First-principles data

When In substituting for Zr in ZrSiC2 (P3m1) (1 in 9) is calculated with PBEsol, the substitution energy is 2.82 eV.
When substitutional Ga on the Ge site (site 1 of 2) in Ge3Si5 (I-42m, tetragonal) (1/12 substitution) is calculated with HSE06 (remark: doubtful: it includes the strain energy of another functional's geometry), the substitution energy is 0.81 eV.
We ran PBEsol on substitutional Zr on the W site in WZnAl2 intermetallic (I-4m2, tetragonal) (1/9 substitution) and found that its substitution energy is -0.58 eV.
When substitutional Ir on the Co site in V6RhCo intermetallic (Pm-3, cubic) (1/4 substitution) is calculated with r2SCAN, the substitution energy is -1.61 eV.
We ran BEEF-vdW on substitutional Sc on the Y site (next to 2 P, 1 S and 3 Se) in P3SSe4Y8 (R-3m, rhombohedral) (1/16 substitution) (remark: doubtful: it includes the strain energy of another functional's geometry) and found that its substitution energy is 0.48 eV.
We ran BEEF-vdW on substitutional In on the Ge site in CaGe3Rh6Sb (P-6m2, hexagonal) (1/9 substitution) (remark: doubtful: it includes the strain energy of another functional's geometry) and found that its substitution energy is 1.05 eV.
We ran AM05 on substitutional S on the O site (site 4 of 4) in Ba2O7Si2Zn (C2/c, monoclinic) (1/14 substitution) (remark: doubtful: it includes the strain energy of another functional's geometry) and found that its substitution energy is 3.26 eV.
We ran r2SCAN+D3(BJ) on Te substituting for S (next to 2 Sn and 1 Ta) in TaSn3S4Se4 (P2/m) (1 in 8) and found that its substitution energy is 1.01 eV.
When Li substituting for Pd (next to 4 Au, 7 Pd and 1 W) in WPd4Au (Pmmm) (1 in 24) is calculated with r2SCAN, the substitution energy is -0.52 eV.
We ran HSE06 on substitutional Fe on the Cr site in CrTi2MoN4 (chromium titanium molybdenum nitride) (P3m1, trigonal) (1/4 substitution) (remark: doubtful: it includes the strain energy of another functional's geometry) and found that its substitution energy is -1.70 eV.
We ran PET-OMat-S (machine-learned potential) on substitutional As on the N site (site 4 of 4) in Mg2N4SiSn (P2_1, monoclinic) (1/16 substitution) and found that its substitution energy is 2.32 eV.
We ran r2SCAN+SOC on substitutional Nb on the Ti site in TiTaGe (titanium tantalum germanide) (P31m, trigonal) (1/9 substitution) and found that its substitution energy is 0.83 eV.
We ran MS-PBEl on Bi substituting for Sn in Mg4HfSnO8 (F-43m) (1 in 4) (remark: doubtful: it includes the strain energy of another functional's geometry) and found that its substitution energy is 2.38 eV.
We ran PBEsol on substitutional S on the Se site in a sheet of SeSn2Te2 (1/7 substitution) and found that its substitution energy is 0.03 eV.
When substitutional Br on the O site in alpha-Ga2O3 (R-3c, rhombohedral) (1/24 substitution) is calculated with r2SCAN, the substitution energy is 7.63 eV.
When In substituting for Ge in Cu9Al2Ge (P4/mmm) (1 in 4) is calculated with vdW-DF2, the substitution energy is -0.05 eV.
When substitutional P on the Se site in CuIn5S4Se4 (P-42m, tetragonal) (1/8 substitution) is calculated with HSE06 (remark: doubtful: it includes the strain energy of another functional's geometry), the substitution energy is 2.14 eV.
When substitutional Zr on the Sc site in Sc2Fe3Al intermetallic (P6_3/mmc, hexagonal) (1/12 substitution) is calculated with r2SCAN, the substitution energy is -0.14 eV.
We ran PBEsol on Pd substituting for Au in TiAu2Cu (P4/mmm) (1 in 16) and found that its substitution energy is -0.22 eV.
When substitutional As on the O site (site 4 of 5) in Bi2O10Se3 (C2/c, monoclinic) (1/20 substitution) is calculated with LDA (remark: doubtful: it includes the strain energy of another functional's geometry), the substitution energy is 4.41 eV.
We ran HSE06 on Si substituting for Ga in La3Ga (P63/mmc) (1 in 6) (remark: doubtful: it includes the strain energy of another functional's geometry) and found that its substitution energy is -0.14 eV.
When substitutional Zn on the Mg site in GeMg2SiSr2 (P4mm, tetragonal) (1/8 substitution) is calculated with r2SCAN+SOC (remark: doubtful: it includes the strain energy of another functional's geometry), the substitution energy is 0.35 eV.
We ran r2SCAN on substitutional Sn on the Al site in Y3AlC3 (yttrium aluminum carbide) (Pmma, orthorhombic) (1/4 substitution) and found that its substitution energy is -0.18 eV.
When substitutional In on the Zn site (site 1 of 2) in Au8AgZn5 intermetallic (I-4, tetragonal) (1/10 substitution) is calculated with LDA (remark: doubtful: it includes the strain energy of another functional's geometry), the substitution energy is 0.34 eV.